Formula; Theory; Remark; Distance from P to the nearest Ta [Å]
P in place of one Ta atom 3.7 Å below the N-terminated ε-TaN(10-11) surface; rev-vdW-DF2; metastable, as a structure with a displaced host atom lies lower; 2.74